unmodified nickel (111), ordered monolayer of the phosphonic acid C6H7O3P (R-PO(OH)2 → RPO3* + H2, R = phenyl), 2-molecule cell, 3.85 molecules/nm² | BEEF-vdW on rev-vdW-DF2 geometries (remark: not checked against measurements; uncertain by about 0.2 μB) | change in spin moment of the ferromagnetic slab upon adsorption 0.5 μB per molecule
unmodified cobalt (0001), ordered monolayer of the carboxylic acid C7HF5O2 (R-COOH → RCOO* + ½ H2, R = pentafluorophenyl), 1-molecule cell, 2.72 molecules/nm² | optB88-vdW on rev-vdW-DF2 geometries (remark: not checked against measurements; uncertain by about 0.2 μB) | change in spin moment of the ferromagnetic slab upon adsorption -0.1 μB per molecule